r2SCAN+rVV10 predicts that amorphous Ge50S35Te15 (remark: a learned potential made the glass; this method failed its lab check; its conductivities tend to be low) has a thermal conductivity (Allen-Feldman, 300 K) of 0.209 W/(m·K) and a thermal diffusivity at room temperature of 0.138 mm²/s.
r²SCAN predicts that S0.36Sb0.35As0.29 glass (remark: a learned potential made the glass) has a total dielectric constant (electronic + ionic) of 22.298.
r2SCAN+rVV10 predicts that Se0.49Ge0.28Te0.23 glass (remark: a learned potential made the glass; this method failed its lab check; its conductivities tend to be low) has a k_AF (T = 600 K) of 0.137 W/(m·K).
HSE06 gives a N interstitial in O-La glass (40 at.% La, balance O) (remark: this method missed its lab check; a learned potential made the glass; only 2 of 5 sites gave a value) a trap level σ over sites (vertical transition +1 → 0, energies from E_v) of 0.41 eV.